BaCl₂ (P6̄2m, hexagonal), uniaxial strain ε = -1.5% along [112̄0]
functional: PBE+D3
remark: without LO-TO splitting
highest phonon wavenumber at q = 0 (without LO–TO splitting): 219 1/cm

HfZrO₄ (I4₁/a, tetragonal), (001) in-plane biaxial strain of +1.5%
functional: GGA-PBE
volume per atom: 11.7 Å³/atom